Relaxed structures from a DFT study of the reaction Mg-O + HF → Mg-F + H-O of one molecule with one Mg-O bond in amorphous MgAl2O4

They can include metastable forms, forms that only their symmetry keeps from distorting, and reference structures, such as a clean host or a free molecule. Many lattices were held, and may come from another functional. Learned potentials proposed many of the starting structures, and made any amorphous part.

A cell of the film with the gas or its products, at a minimum along the reaction's path (30 Al, 1 F, 1 H, 15 Mg and 60 O atoms), relaxed in r2SCAN+rVV10:
107
Lattice="10.5598 -0.0863 -0.0807 -0.0863 10.4013 -0.0627 -0.0807 -0.0627 10.5396" pbc="T T T"
Al 0.308 9.227 0.021
O 5.957 5.742 0.059
O -0.033 3.391 0.445
O 1.919 8.72 0.593
Mg 2.66 0.205 0.78
O 7.499 3.199 0.902
Al 9.016 4.09 0.882
O 0.691 6.129 0.969
O 2.649 2.405 1.165
Al 2.015 7.19 1.381
O 5.77 8.7 1.45
O 9.992 9.491 1.456
Al 9.504 0.746 1.563
Mg 5.435 6.737 1.644
Al 1.034 3.007 1.75
O 3.509 6.335 1.764
O 5.496 1.485 2.124
Al 6.981 2.359 2.325
Al 5.281 10.152 2.344
O 0.276 1.634 2.501
O 9.499 4.417 2.524
O 3.473 10.268 2.484
O 8.11 0.985 2.647
Al 0.17 5.783 2.728
H 7.982 8.55 2.729
O 1.623 4.328 2.791
F 9.475 6.952 2.783
Mg 3.8 2.133 2.877
Al 3.25 5.039 2.909
O 4.615 3.99 3.02
O 1.329 7.336 3.043
Mg 10.404 8.685 3.195
O 6.209 6.355 3.404
O 8.176 8.684 3.679
O 7.145 3.402 3.764
O 6.034 10.003 3.893
Al 5.958 4.665 3.96
Al 2.953 9.626 4.07
Al 7.843 0.106 4.193
Mg 0.508 1.321 4.45
Mg 8.934 4.212 4.389
O 1.233 9.839 4.352
O 2.441 2.4 4.504
Al 7.218 7.344 4.506
O 3.05 5.446 4.631
Al 1.954 6.876 4.622
O 3.385 8.018 4.58
O 0.43 5.556 4.653
O 9.444 0.263 4.966
Al 1.486 4.031 4.989
O 4.018 0.23 5.223
O 10.457 3.005 5.206
O 8.225 6.09 5.256
Mg 4.632 6.894 5.562
O 5.74 5.107 5.684
O 6.152 8.141 5.7
Al 5.56 9.905 5.722
O 7.182 0.553 5.908
Al 3.23 1.656 5.963
O 1.21 7.482 6.062
Mg 9.923 6.672 6.279
Mg 0.966 9.429 6.345
O 8.101 3.693 6.407
Mg 6.593 2.365 6.627
O 4.606 2.534 6.635
Al 8.851 -0.035 6.678
O 2.163 3.998 6.651
Mg 4.079 4.447 6.652
Al 7.329 5.312 6.746
O 9.595 8.707 6.715
Al 9.672 2.942 6.816
O 1.93 0.824 6.887
O 3.726 6.416 7.285
O 9.57 1.349 7.54
Al 2.117 7.113 7.531
O 4.997 10.168 7.497
O 8.398 6.458 7.782
O 2.267 8.823 7.938
O 7.939 9.801 8.124
O 10.367 3.74 8.175
Al 1.536 4.276 8.283
O 6.323 5.053 8.257
O 1.014 6.037 8.281
Al 8.65 8.199 8.329
O 6.79 1.973 8.548
Al 3.871 9.2 8.455
Al 2.002 0.778 8.629
Al 5.189 1.116 8.977
O 1.885 2.502 9.02
Mg 4.475 6.009 9.177
Al 7.711 0.671 9.319
Mg 10.35 2.039 9.368
O 10.022 7.996 9.41
O 3.537 0.299 9.467
O 2.962 4.709 9.457
Al 7.276 6.069 9.477
O 4.595 8.011 9.472
Mg 10.296 6.038 9.668
O 7.359 7.821 9.655
O 4.709 2.594 9.831
O 0.896 0.299 9.916
Mg 6.323 3.643 9.863
O 6.202 0.045 10.076
Al 3.116 3.106 10.152
O 8.603 5.229 10.223
Al 6.007 8.717 10.262
O 8.955 1.013 10.449

A cell of the film after the reaction (30 Al, 1 F, 1 H, 15 Mg and 60 O atoms), relaxed in r2SCAN+rVV10:
107
Lattice="10.5598 -0.0863 -0.0807 -0.0863 10.4013 -0.0627 -0.0807 -0.0627 10.5396" pbc="T T T"
O 9.004 1.118 -0.068
O 5.935 5.754 0.042
Al 0.291 9.233 -0.048
O 10.514 3.334 0.364
O 1.904 8.714 0.513
Mg 2.692 0.177 0.721
O 7.479 3.193 0.942
Al 8.989 4.098 0.881
O 0.646 6.147 0.936
O 2.645 2.399 1.146
Al 1.985 7.2 1.334
O 5.744 8.697 1.4
O 10.014 9.508 1.399
Al 9.513 0.748 1.564
Mg 5.443 6.753 1.641
Al 1.033 3.015 1.734
O 3.49 6.353 1.706
O 5.524 1.437 2.233
Al 7.005 2.323 2.363
Al 5.307 10.095 2.375
O 0.271 1.659 2.506
O 9.464 4.441 2.521
O 3.482 10.231 2.452
O 8.132 0.94 2.675
Al 0.127 5.812 2.703
F 9.402 6.98 2.725
O 1.61 4.345 2.761
Mg 3.809 2.135 2.861
Al 3.235 5.061 2.861
O 4.6 4.006 2.978
O 1.297 7.361 2.999
Mg 10.363 8.662 3.105
O 6.166 6.351 3.423
O 7.13 3.377 3.792
O 6.153 9.779 3.869
Al 5.934 4.644 3.956
Al 2.935 9.65 4.048
Al 7.908 0.066 4.233
O 8.463 8.669 4.26
O 1.203 9.859 4.319
Mg 8.928 4.2 4.384
Mg 0.544 1.383 4.462
O 2.512 2.439 4.515
Al 7.196 7.357 4.498
O 3.008 5.498 4.566
O 0.413 5.601 4.632
Al 1.912 6.919 4.59
O 3.347 8.053 4.605
Al 1.566 4.095 4.994
O 4.084 0.272 5.14
O 9.451 0.494 5.055
O 8.176 6.042 5.235
H 8.94 8.672 5.188
O -0.028 3.169 5.304
Mg 4.566 6.805 5.538
O 5.686 4.984 5.696
O 6.098 8.04 5.742
Al 5.567 9.813 5.703
O 7.15 0.525 5.901
Al 3.268 1.651 5.969
O 1.166 7.49 6.056
Mg 9.921 6.577 6.245
Mg 0.952 9.444 6.303
O 8.121 3.682 6.399
Mg 6.625 2.357 6.595
O 9.511 8.743 6.6
Al 8.843 0.086 6.721
O 2.266 4.041 6.656
Al 7.301 5.288 6.714
O 1.921 0.839 6.827
Al 9.712 2.98 6.808
O 4.6 2.382 6.922
Mg 4.214 4.395 7.008
O 3.725 6.446 7.315
O 4.995 10.1 7.438
Al 2.112 7.14 7.51
O 9.624 1.411 7.581
O 8.38 6.445 7.75
O 2.228 8.856 7.894
O 10.378 3.816 8.16
O 6.268 5.034 8.221
O 7.994 9.86 8.156
Al 1.557 4.303 8.263
O 1.047 6.062 8.302
Al 8.588 8.204 8.289
Al 3.836 9.224 8.42
O 6.819 2.006 8.521
Al 1.958 0.807 8.575
Al 5.144 1.201 8.79
O 1.86 2.527 9
Mg 4.408 6.098 9.253
O 9.981 8.003 9.343
O 3.507 0.353 9.37
Al 7.662 0.701 9.361
Mg 10.331 2.073 9.377
O 3.021 4.682 9.396
Al 7.229 6.068 9.438
O 4.509 8.06 9.496
Mg 10.25 6.022 9.621
O 7.271 7.828 9.557
O 4.724 2.589 9.84
O 0.868 0.314 9.867
Mg 6.318 3.646 9.896
O 6.125 0.077 10.001
Al 3.124 3.083 10.13
O 8.547 5.207 10.189
Al 5.955 8.755 10.223

A cell of the film after the reaction (30 Al, 1 F, 1 H, 15 Mg and 60 O atoms), relaxed in r2SCAN+rVV10:
107
Lattice="10.5598 -0.0863 -0.0807 -0.0863 10.4013 -0.0627 -0.0807 -0.0627 10.5396" pbc="T T T"
O 5.938 5.792 0.076
O 10.46 3.284 0.412
O 1.897 8.782 0.603
Mg 2.739 0.245 0.757
Al 8.963 4.115 0.907
O 0.689 6.136 0.938
O 7.476 3.186 0.951
O 2.65 2.413 1.157
H 9.109 8.813 1.244
Al 1.975 7.234 1.384
O 5.722 8.748 1.416
O 9.854 9.437 1.385
Al 9.447 0.839 1.563
Al 1.032 2.99 1.746
O 3.474 6.383 1.747
Mg 5.426 6.797 1.672
O 5.497 1.481 2.22
Al 6.974 2.36 2.395
Al 5.282 10.144 2.393
O 0.311 1.553 2.466
O 9.45 4.456 2.538
F 9.405 7.011 2.546
O 3.463 10.279 2.488
O 8.111 0.977 2.691
Al 0.112 5.832 2.694
O 1.597 4.325 2.769
Mg 3.799 2.161 2.905
Al 3.216 5.068 2.877
O 4.59 4.027 3.007
O 1.251 7.408 3.024
Mg 10.265 8.673 3.346
O 6.123 6.397 3.461
O 7.12 3.427 3.807
O 6.077 9.878 3.901
Al 5.923 4.691 3.98
O 8.371 8.69 4.004
Al 2.93 9.67 4.08
Al 7.912 -0.007 4.23
Mg 8.923 4.271 4.416
O 1.202 9.871 4.362
Mg 0.535 1.385 4.487
O 2.484 2.453 4.535
Al 7.212 7.457 4.477
O 2.966 5.501 4.577
O 0.373 5.631 4.605
Al 1.897 6.935 4.599
O 3.334 8.06 4.602
O 9.469 0.445 5.043
Al 1.537 4.122 5.002
O 4.044 0.296 5.189
O 8.144 6.099 5.239
O -0.05 3.184 5.31
Mg 4.587 6.847 5.532
O 5.671 5.007 5.722
O 6.094 8.094 5.747
Al 5.566 9.861 5.718
O 7.167 0.544 5.907
Al 3.243 1.682 5.999
O 1.153 7.494 6.071
Mg 9.806 6.801 6.187
O 8.112 3.738 6.418
Mg 0.943 9.464 6.354
Mg 6.639 2.377 6.584
Al 8.855 0.044 6.706
O 2.243 4.056 6.666
Al 7.284 5.344 6.729
Al 9.692 3.009 6.823
O 9.608 8.784 6.782
O 1.901 0.871 6.868
O 4.584 2.405 6.954
Mg 4.193 4.427 7.019
O 3.726 6.478 7.305
Al 2.107 7.146 7.518
O 4.98 10.141 7.454
O 9.574 1.429 7.58
O 8.353 6.505 7.779
O 2.211 8.86 7.939
O 7.93 9.863 8.143
O 10.378 3.832 8.185
Al 1.563 4.327 8.281
O 6.257 5.097 8.25
Al 8.606 8.248 8.33
O 1.096 6.082 8.386
Al 3.83 9.248 8.427
O 6.81 2.051 8.52
Al 1.959 0.857 8.605
Al 5.133 1.24 8.781
O 1.849 2.565 9.044
Mg 4.44 6.122 9.236
Al 7.637 0.722 9.326
O 3.494 0.376 9.391
Mg 10.299 2.099 9.367
O 3.074 4.688 9.37
Al 7.233 6.114 9.471
O 9.947 7.988 9.458
O 4.516 8.085 9.497
Mg 10.257 6.001 9.635
O 7.307 7.875 9.661
O 0.861 0.353 9.894
O 4.732 2.6 9.871
Mg 6.316 3.675 9.902
O 6.11 0.115 10.003
Al 3.141 3.115 10.149
O 8.544 5.217 10.206
Al 5.944 8.798 10.239
Al 0.297 9.184 10.423
O 8.911 1.005 10.451

A cell of the film after the reaction (30 Al, 1 F, 1 H, 15 Mg and 60 O atoms), relaxed in r2SCAN+rVV10:
107
Lattice="10.5598 -0.0863 -0.0807 -0.0863 10.4013 -0.0627 -0.0807 -0.0627 10.5396" pbc="T T T"
O 5.857 5.862 0.198
O 10.415 3.325 0.401
O 1.824 8.79 0.492
O 3.142 4.537 0.722
Mg 2.747 0.116 0.777
O 7.465 3.182 0.922
Al 8.918 4.173 0.902
O 0.642 6.21 1.044
O 2.563 2.052 1.25
O 5.763 8.724 1.309
O 9.994 9.514 1.424
Al 9.39 0.72 1.536
Al 1.835 7.416 1.511
Al 1.012 2.883 1.68
O 3.432 6.708 1.799
Mg 5.442 6.893 1.805
O 5.443 1.406 2.204
Al 6.931 2.288 2.326
Al 5.292 10.062 2.338
O 0.09 1.676 2.524
O 9.248 4.796 2.497
Al 3.187 4.982 2.47
O 3.487 10.085 2.468
O 7.985 0.845 2.604
Al 0.232 5.67 2.724
O 1.481 4.215 2.779
Mg 3.779 2.095 2.947
O 4.547 3.961 3.001
O 0.98 7.472 3.116
Mg 10.266 8.99 3.346
O 5.981 6.34 3.554
O 7.111 3.342 3.746
O 8.382 8.474 3.843
O 6.051 9.663 3.849
Al 5.877 4.569 3.972
Al 7.78 10.225 4.044
Al 2.96 9.631 4.084
O 2.925 5.477 4.324
Mg 8.886 4.217 4.353
O 1.272 9.927 4.438
Mg 0.519 1.383 4.453
Al 7.178 7.365 4.475
O 2.523 2.394 4.556
O 0.347 5.581 4.579
Al 1.84 6.875 4.593
O 3.245 8.016 4.611
O 9.456 0.275 4.841
Al 1.62 4.086 4.885
O 4.106 0.256 5.148
O 8.106 5.985 5.127
O -0.002 3.151 5.236
Mg 4.587 6.724 5.201
O 5.709 4.875 5.725
Al 5.569 9.75 5.707
O 7.177 0.426 5.815
O 6.074 7.986 5.751
Al 3.288 1.599 5.995
Mg 9.763 6.796 5.956
O 1.156 7.279 6.167
O 8.16 3.647 6.337
Mg 1.03 9.384 6.409
Mg 6.692 2.283 6.521
Al 8.896 -0.028 6.589
O 2.306 4.153 6.588
O 9.661 8.749 6.626
Al 9.748 2.973 6.729
Al 7.392 5.26 6.723
O 1.965 0.873 6.94
O 4.618 2.306 6.975
Mg 4.334 4.354 7.047
O 3.809 6.522 7.082
O 9.61 1.384 7.434
O 4.934 10.04 7.422
O 8.559 6.438 7.568
Al 2.128 7.038 7.585
H 4.475 6.896 7.695
O 2.22 8.746 7.903
O 10.452 3.788 8.092
O 8.013 9.779 8.05
Al 1.623 4.212 8.205
Al 8.664 8.133 8.213
O 6.46 4.939 8.269
Al 3.773 9.217 8.448
O 6.827 1.919 8.459
Al 1.967 0.973 8.668
Al 5.115 1.168 8.712
F 3.66 4.591 8.819
O 1.534 5.923 8.776
O 2.016 2.698 9.146
Al 7.612 0.557 9.27
O 3.46 0.327 9.397
Mg 10.166 2.076 9.354
O 7.249 7.762 9.423
O 4.42 7.907 9.41
O 10.003 7.978 9.361
Al 7.095 6.027 9.56
Mg 10.321 6.023 9.674
O 0.77 0.411 9.8
Mg 6.38 3.483 9.763
O 6.065 -0.044 9.877
O 4.767 2.474 9.893
Al 5.906 8.631 10.118
O 8.547 5.269 10.185
Mg 3.858 5.966 10.22
O 8.83 0.977 10.416
Al 3.241 2.988 10.45
Al 0.143 9.258 10.465

A cell of the film after the gas was taken out (30 Al, 15 Mg and 60 O atoms), relaxed in r2SCAN+rVV10:
105
Lattice="10.5598 -0.0863 -0.0807 -0.0863 10.4013 -0.0627 -0.0807 -0.0627 10.5396" pbc="T T T"
Al 0.233 9.356 -0.058
O 5.926 5.825 0.02
O 10.4 3.322 0.365
O 3.272 4.749 0.461
O 1.826 8.839 0.517
Mg 2.798 0.139 0.784
O 7.447 3.19 0.909
Al 8.904 4.182 0.87
O 0.667 6.283 1.069
O 2.587 2.136 1.229
O 5.842 8.736 1.362
O 9.988 9.522 1.438
Al 9.374 0.721 1.546
Al 1.882 7.467 1.547
Al 0.979 2.89 1.659
Mg 5.445 6.847 1.67
O 3.442 6.774 1.952
O 5.407 1.4 2.181
Al 6.899 2.298 2.314
Al 3.196 5.037 2.323
Al 5.279 10.048 2.366
O 0.102 1.671 2.513
O 9.275 4.794 2.46
O 3.474 10.033 2.501
O 7.971 0.873 2.612
O 1.532 4.263 2.646
Al 0.254 5.686 2.717
O 4.518 4 2.883
Mg 3.772 2.14 2.954
O 1.011 7.481 3.17
O 6.091 6.325 3.404
Mg 10.263 8.973 3.368
O 7.046 3.378 3.714
O 8.368 8.479 3.841
Al 5.819 4.634 3.899
O 6.043 9.686 3.874
Al 7.775 10.222 4.036
Al 2.963 9.567 4.135
Mg 8.852 4.249 4.308
Mg 0.526 1.354 4.449
O 2.903 5.408 4.408
Al 7.141 7.361 4.421
O 2.514 2.385 4.537
O 1.276 9.901 4.477
O 0.339 5.533 4.559
Al 1.841 6.82 4.648
O 9.457 0.255 4.828
O 3.227 7.987 4.818
Al 1.635 4.07 4.907
O 8.103 6.011 5.145
O 4.096 0.237 5.164
O -0.009 3.125 5.21
Mg 4.536 6.721 5.606
O 5.653 4.933 5.667
O 6.067 7.978 5.743
Al 5.57 9.748 5.716
O 7.184 0.423 5.814
Al 3.267 1.586 5.985
Mg 9.725 6.791 6.016
O 1.129 7.17 6.243
O 8.109 3.639 6.257
Mg 6.68 2.264 6.501
Mg 1.063 9.314 6.455
Al 8.886 -0.052 6.572
O 2.276 4.016 6.64
Al 9.671 2.92 6.657
Al 7.321 5.252 6.656
O 9.65 8.727 6.653
O 4.624 2.303 6.923
O 1.969 0.853 6.96
Mg 4.332 4.316 7.035
O 9.596 1.354 7.404
O 4.956 10.062 7.437
O 3.792 6.209 7.51
O 8.402 6.462 7.645
Al 2.178 6.931 7.634
O 2.284 8.661 7.907
O 7.986 9.812 8.049
O 10.293 3.737 8.052
Al 1.414 4.168 8.146
O 6.41 4.901 8.188
Al 8.647 8.185 8.248
O 6.825 1.969 8.451
Al 3.801 9.227 8.469
Al 1.971 1.033 8.677
Al 5.108 1.232 8.673
O 1.47 5.813 8.789
O 2.014 2.783 9.126
Al 7.593 0.605 9.262
Mg 10.095 2.062 9.329
O 3.468 0.39 9.385
Al 7.195 6.074 9.372
O 10.02 8.014 9.359
O 7.276 7.835 9.479
O 4.435 8.066 9.582
O 4.687 2.688 9.676
Mg 4.089 6.088 9.705
O 0.774 0.457 9.801
Mg 6.36 3.617 9.793
Mg 10.348 6.084 9.752
O 6.053 0.062 9.919
O 8.571 5.269 10.137
Al 5.954 8.734 10.176
O 8.82 0.967 10.42
Al 3.214 3.073 10.444

A cell of the film with the gas or its products, at a minimum along the reaction's path (30 Al, 1 F, 1 H, 15 Mg and 60 O atoms), relaxed in r2SCAN+rVV10:
107
Lattice="10.4518 0.0204 -0.0402 0.0217 10.2673 0.183 -0.0397 0.1806 10.4863" pbc="T T T"
O 2.265 0.333 0.038
O 1.285 7.835 0.338
O 7.101 3.361 0.428
Mg 5.044 9.497 0.439
O 3.911 7.919 0.5
Al 6.456 5.034 0.564
Mg 9.989 6.547 0.573
O 8.593 8.11 0.638
Al 0.884 9.527 0.672
Al 8.358 9.94 0.704
O 3.441 2.943 0.884
O 6.538 6.732 1.034
Al 8.788 2.955 1.065
O 9.571 4.611 1.115
Al 3.071 1.263 1.287
Mg 5.451 2.678 1.442
O 8.502 1.17 1.507
Al 2.529 4.363 1.479
O 4.685 0.72 1.63
Al 2.591 7.519 1.585
O 6.662 9.456 1.679
O 3.229 5.91 2.096
O 5.716 4.545 2.257
Al 6.94 7.819 2.335
O 0.134 9.333 2.275
O 0.247 6.418 2.473
O 1.934 1.208 2.695
Al 10.228 4.725 2.826
Al 5.98 0.344 2.862
O 9.408 2.983 2.912
Al 4.815 5.906 2.93
O 2.559 8.689 2.884
O 1.595 4.027 2.994
O 6.491 2.118 3.125
Al 10.004 7.865 3.096
H 2.586 1.666 3.266
O 5.427 7.502 3.327
Al 8.501 1.375 3.382
F 4.006 2.676 3.422
O 8.31 7.583 3.399
Al 1.197 9.796 3.747
O 7.483 10.155 4.029
O 10.183 0.696 4.141
Mg 0.629 2.466 4.147
Al 5.677 3.543 4.062
O 4.96 0.088 4.323
Mg 4.003 8.704 4.25
O 4.357 4.947 4.354
Al 2.68 4.431 4.453
O 0.385 8.324 4.607
O 10.131 4.743 4.659
O 6.964 4.529 4.816
Mg 7.767 8.488 5.02
O 2.309 10.11 5.119
O 8.162 1.893 5.195
Mg 3.655 1.336 5.251
Mg 6.459 0.986 5.357
O 2.391 2.947 5.393
Mg 8.646 3.743 5.489
O 2.115 5.757 5.479
O 5.221 2.541 5.637
Al 9.522 0.988 5.874
O 0.08 2.397 6.109
Al 0.5 5.433 6.083
Al 6.693 5.554 6.203
O 6.772 7.283 6.165
Al 10.434 8.341 6.246
O 3.936 8.179 6.25
O 9.046 9.427 6.314
Mg 3.622 6.278 6.625
O 9.88 6.742 6.591
Al 2.665 9.347 6.655
Al 1.53 2.902 7.012
O 5.176 5.081 7.017
O 3.28 0.502 7.212
Al 5.006 3.344 7.182
O 8.113 4.909 7.197
Mg 5.643 8.431 7.243
O 6.536 10.225 7.285
O 1.274 8.613 7.434
O 0.923 4.481 7.538
O 9.14 0.969 7.665
O 3.433 3.046 8.029
Al 8.189 9.761 8.002
Al 8.803 6.397 8.062
O 6.303 2.667 8.161
O 8.248 8.071 8.45
O 1.287 1.877 8.505
Al 6.125 0.986 8.567
O 3.193 6.552 8.558
Al 3.012 1.284 8.776
Mg 7.638 3.863 8.934
Al 10.094 1.526 8.991
Mg 1.412 7.264 8.966
O 10.178 6.32 9.164
O 5.727 8.052 9.185
Mg 3.286 4.587 9.287
O 4.625 0.826 9.419
Mg 0.226 4.458 9.496
O 7.589 5.822 9.557
O 9.392 2.976 9.718
O 7.401 10.404 9.652
Al 4.44 6.99 9.76
Al 7.321 7.574 9.956
O 4.883 5.317 10.15
O 9.969 10.44 10.267
O 1.776 4.968 10.466

A cell of the film after the reaction (30 Al, 1 F, 1 H, 15 Mg and 60 O atoms), relaxed in r2SCAN+rVV10:
107
Lattice="10.4518 0.0204 -0.0402 0.0217 10.2673 0.183 -0.0397 0.1806 10.4863" pbc="T T T"
O 2.315 0.306 0.092
O 1.284 7.815 0.329
O 7.057 3.329 0.394
O 3.921 7.932 0.474
Mg 5.024 9.525 0.467
Al 6.469 5.027 0.554
Mg 9.973 6.475 0.571
O 8.578 8.089 0.638
Al 0.903 9.506 0.683
Al 8.368 9.925 0.701
O 3.433 2.931 0.873
Al 8.749 2.95 1.048
O 6.51 6.736 1.016
O 9.382 4.649 1.212
Al 3.059 1.28 1.391
Mg 5.436 2.679 1.442
O 8.498 1.159 1.496
Al 2.539 4.365 1.473
Al 2.608 7.527 1.558
O 4.679 0.719 1.67
O 6.673 9.468 1.682
O 3.242 5.922 2.06
H 0.859 1.509 2.175
O 5.73 4.553 2.24
Al 6.951 7.82 2.31
O 0.102 9.284 2.264
O 0.244 6.368 2.491
O 1.696 1.211 2.587
O 9.57 2.879 2.845
Al 10.234 4.664 2.831
O 2.558 8.717 2.845
Al 6.03 0.364 2.863
Al 4.832 5.933 2.889
O 1.618 4.042 2.985
O 6.535 2.145 3.121
Al 9.995 7.822 3.09
O 5.428 7.529 3.305
Al 8.584 1.354 3.381
F 4.053 2.672 3.351
O 8.299 7.58 3.405
Al 1.171 9.765 3.738
Al 5.677 3.576 4.019
O 7.525 10.187 4.039
O 10.188 0.653 4.134
Mg 4.003 8.742 4.242
O 5.012 0.096 4.318
Mg 0.742 2.438 4.27
O 4.361 4.979 4.308
Al 2.684 4.501 4.429
O 0.391 8.294 4.596
O 10.158 4.594 4.689
O 6.94 4.59 4.786
Mg 3.658 1.43 4.98
Mg 7.748 8.509 5.01
O 2.353 10.14 5.04
O 8.262 1.93 5.211
Mg 6.504 1.036 5.354
O 2.468 3.035 5.384
Mg 8.556 3.802 5.491
O 2.099 5.818 5.45
O 5.238 2.566 5.59
Al 9.574 0.939 5.896
Al 0.518 5.385 6.07
O 0.364 2.088 6.191
Al 6.644 5.593 6.19
O 6.743 7.317 6.154
Al 10.425 8.294 6.232
O 3.908 8.241 6.263
O 9.052 9.404 6.32
Mg 3.586 6.33 6.635
O 9.879 6.688 6.571
Al 2.628 9.427 6.63
O 5.134 5.094 6.988
Al 1.699 2.826 7.061
Al 4.986 3.347 7.142
O 8.065 4.917 7.182
Mg 5.62 8.473 7.224
O 3.102 0.584 7.267
O 6.55 10.241 7.275
O 1.265 8.604 7.397
O 0.943 4.405 7.471
O 9.137 0.966 7.688
O 3.438 3.059 8.025
Al 8.194 9.75 8.004
O 6.294 2.67 8.118
Al 8.804 6.37 8.063
O 8.278 8.055 8.451
Al 6.14 0.994 8.563
O 3.171 6.544 8.569
O 1.301 2.022 8.707
Al 2.988 1.277 8.887
Mg 7.614 3.86 8.924
Al 10.095 1.542 9.01
Mg 1.393 7.27 8.952
O 10.19 6.247 9.148
O 5.735 8.032 9.144
Mg 3.291 4.582 9.3
O 4.642 0.821 9.411
Mg 0.303 4.368 9.368
O 7.586 5.814 9.552
O 7.407 10.388 9.649
O 9.367 2.998 9.729
Al 4.446 6.99 9.743
Al 7.314 7.568 9.94
O 4.886 5.316 10.142
O 9.994 10.447 10.285
O 1.744 4.934 10.473

A cell of the film with the gas or its products, at a minimum along the reaction's path (30 Al, 1 F, 1 H, 15 Mg and 60 O atoms), relaxed in r2SCAN+rVV10:
107
Lattice="10.2582 -0.2571 -0.1185 -0.2601 10.8753 0.1505 -0.1192 0.1544 10.2753" pbc="T T T"
O 8.109 1.339 0.155
O 5.181 2.891 0.231
O 7.536 4.191 0.162
Al 5.785 4.536 0.417
Al 7.17 -0.081 0.474
Mg 0.447 7.096 0.499
O 0.87 1.198 0.611
O 2.561 6.823 0.735
Mg 0.777 3.147 1.105
O 2.497 4.154 1.068
Al 7.968 2.743 1.151
O 5.55 8.201 1.248
Mg 9.651 10.062 1.188
Al 3.746 10.522 1.21
O 5.634 0.246 1.302
O 3.171 1.171 1.308
Al 5.216 1.939 1.669
O 0.176 8.608 1.753
O 7.774 9.834 1.796
O 5.462 5.412 1.859
O 3.053 9.136 1.927
O 9.427 3.106 1.993
O 9.929 5.847 1.976
Mg 3.85 7.308 2.232
O 6.748 2.518 2.361
Al 1.762 1.002 2.512
Al 6.715 8.669 2.503
Al 3.059 3.568 2.595
Al 9.454 7.376 2.716
O 7.673 7.208 2.816
O 0.284 0.115 2.911
O 1.595 2.7 3.039
Al 9.474 4.527 2.987
O 4.278 2.401 3.063
Al 6.573 5.757 3.156
Mg 1.649 8.971 3.349
O 7.799 4.572 3.566
H 2.996 5.637 3.784
O 2.683 0.147 3.871
O 3.44 4.706 3.873
O 2.647 7.132 3.901
Al 7.217 2.826 4.127
O 6.163 9.121 4.136
Al 9.549 0.244 4.152
O 7.961 1.094 4.159
O 5.508 6.51 4.316
Al 3.929 1.27 4.386
O -0.058 8.023 4.38
O 0.147 4.862 4.563
O 5.78 3.436 4.933
O 5.443 0.663 4.974
Al 6.78 10.577 5.04
Mg 1.304 3.284 5.068
Mg 1.101 6.546 5.07
O 8.491 9.756 5.067
Al 6.307 7.739 5.295
O 0.27 1.481 5.393
Al 4.184 3.898 5.432
O 3.143 2.426 5.53
Mg 3.785 6.66 5.452
O 8.195 3.097 5.703
Al 9.385 8.367 5.843
F 2.361 5.083 5.938
O 7.805 7.173 5.994
Mg 9.185 4.818 6.061
Mg 1.865 0.335 6.37
Al 9.377 2 6.39
O 5.026 7.83 6.491
O 0.538 9.575 6.635
Al 5.317 0.562 6.789
Mg 6.556 3.617 6.77
O -0.098 6.777 6.762
O 6.479 10.331 6.835
O 4.733 4.776 6.886
O 2.548 7.535 6.851
O 0.298 3.553 6.96
O 3.544 10.476 6.989
Al 3.743 8.769 7.312
O 8.683 0.975 7.577
O 5.494 2.095 7.58
O 7.892 4.953 7.674
O 8.7 8.707 7.657
Al 8.163 6.937 7.894
Al 1.201 7.079 7.9
Mg 5.054 6.382 7.997
Al 7.739 10.21 8.156
O 1.161 0.579 8.297
Al 1.138 3.877 8.436
Al 0.072 9.801 8.395
Mg 4.332 3.252 8.628
O 1.719 5.541 8.758
O 6.649 7.168 8.868
O 2.438 2.806 8.955
O 4.181 8.217 8.957
O 1.018 8.4 9.097
Mg 9.626 1.255 9.271
Al 8.68 4.728 9.258
O 9.301 6.353 9.273
O 9.982 3.465 9.455
O 4.458 5.289 9.524
O 6.451 9.995 9.454
O 9.111 10.153 9.536
Al 2.171 1.14 9.689
Al 5.758 8.386 9.77
O 3.034 10.616 9.842
Al 2.832 5.528 10.183
Mg 2.641 8.719 10.153
